Simulation summary

| Formula | Space group | Case | Method | Remark | Result |
|---|---|---|---|---|---|
| Ag2CaCl4 | C2/m | - | HSE06 | - | theoretical lowest direct bandgap 3.803 eV |
| C4H4GaI3N2 | P-1, no. 2 | -2.4% biaxial strain parallel to (010) | rVV10 | doubtful | effective mass of electrons 2.93 mₑ |
| Cd2HgSeTe2 | Imm2 | on the lattice of Pb2HgSeTe2 | AM05 | doubtful: a control may not isolate what it is meant to, or may not be quite as described | mean density of states in a window of roughly ±0.2 eV centred on E_F 0.565 states/eV per atom |
| Ta7Fe6 intermetallic | R-3m, no. 166 | - | r2SCAN | - | volume 15 Å^3/atom |
| CoSn4 intermetallic | P4/nbm, no. 125 | -0.5% biaxial strain parallel to (001) | PBEsol | - | cell parameter a 6.131 Å; lattice constant c 5.707 Å; mass density 8.264 g/cm³; average nearest-neighbor distance ⟨d_NN⟩ 2.661 Å; shortest Co–neighbor distance in the first coordination shell 2.661 Å; maximum first-shell bond length around cobalt 2.661 Å |
| copper nitride (Cu3N) | Pm-3m, no. 221 | +3.6% [001]/[110] shear strain | LDA | - | strain energy 1.000 meV/atom; shear stress component 0.689 GPa |
| RbK2Cu3P2 | R-3m | +2.25% uniaxial strain along [11-20] | HSE06 | - | theoretical lowest direct bandgap 2.045 eV; strain energy 0.963 meV/atom; uniaxial stress (+ tensile, − compressive) 0.551 GPa |
| ZnPb3Se2Te2 | Cmmm, no. 65 | - | GFN1-xTB (tight binding) | - | lowest q = 0 optical phonon frequency ν_opt (minus sign if imaginary) -65.66 1/cm |
| Co5Pt4 intermetallic | I4/mmm, no. 139 | - | PET-OMat-S (machine-learned potential) | - | c44 129.8 GPa; ν_H 0.243; polycrystalline longitudinal sound velocity 4.264 km/s; polycrystalline shear wave velocity 2.484 km/s; θ_D from the mean sound velocity 347.8 K |
| Ti2Co3Ni2Al3 intermetallic | P4mm, no. 99 | - | PBEsol+SOC | - | magnetic moment 0.0 μ_B/atom |
| MnIn12 intermetallic | Im-3, no. 204 | pressure: 3 GPa | PBEsol | - | volume 23 Å^3/atom |
| titanium niobium cobalt germanide (Ti2NbCo4Ge4) | Immm, no. 71 | +0.75% biaxial strain parallel to (010) | PET-OMAD-S (machine-learned potential) | - | strain energy 1.558 meV/atom; mean in-plane stress σ_∥ (positive = tensile) 2.414 GPa |
| delafossite InAgO2 | R-3m, no. 166 | +1.12% [1-100]/[11-20] shear strain | SCAN | doubtful | orientationally averaged effective hole mass (harmonic average) 1.099 mₑ |
| Ag2Sb2MnS6 | C2/m, no. 12 | - | PBEsol | - | mean density of states in a window of roughly ±0.4 eV centred on E_F 0.338 states/eV per atom; degree of spin polarisation around E_F 41.25 %; max. atomic spin moment m_s 3.143 Bohr magnetons |
| indium aluminum phosphide (In2AlP3) | Imm2, no. 44 | - | r2SCAN | - | volume 24 Å^3/atom |
| manganese cobalt germanide (Mn2CoGe) | P4/mmm, no. 123 | - | PBEsol | - | mean density of states in a window of roughly ±0.2 eV centred on E_F 0.835 states/eV per atom; average v_F 2.227 10⁵ m/s; degree of spin polarisation around E_F -23.91 %; max. atomic spin moment m_s 2.204 Bohr magnetons; atomic orbital magnetic moment (most magnetic element) 0.020 Bohr magnetons |
| Ba3Sr3Ir3Al2Ga | Cm | +1.6% uniaxial strain along [010] | PBEsol | - | mean density of states in a window of roughly ±0.4 eV centred on E_F 0.830 states/eV per atom; strain energy 0.512 meV/atom; uniaxial stress (+ tensile, − compressive) 0.390 GPa |
| La4SnPbGe4 | P4/m | - | SCAN | - | theoretical E_gap 0.0 eV |
| calcium ruthenium oxide (Ca4RuO6) | R-3c, no. 167 | -0.8% uniaxial deformation along [0001] | r2SCAN | - | mean strain normal to the load axis 0.236 % |
| ordered Ba2.5Sr1.5CaZn | I4mm, no. 107 | I4mm chemical order, 53% hetero-pairs | PBEsol | - | formation energy 0.0 eV/atom |
| TeS2 | P-3m1 | - | r2SCAN50 | - | theoretical E_gap 2.5 eV |
| SnPt4SSe9 | P3m1, no. 156 | - | r2SCAN+rVV10 | - | mass density 8.260 g/cm³; average nearest-neighbor distance ⟨d_NN⟩ 2.539 Å; cell parameter a 3.735 Å; lattice constant c 27.32 Å; average distance from the Sn site to its 6 nearest neighbors 2.645 Å |
| PtZn7 | Fm-3m | +1.5% biaxial strain in the (110) plane | r2SCAN | - | mean density of states in a window of roughly ±0.2 eV centred on E_F 0.227 states/eV per atom |
| Mn2FePtNi8 | Cm | +1.6% biaxial strain in the (100) plane | BEEF-vdW | - | mean density of states in a window of roughly ±0.4 eV centred on E_F 0.828 states/eV per atom; degree of spin polarisation around E_F -20.16 %; max. atomic spin moment m_s 3.386 Bohr magnetons |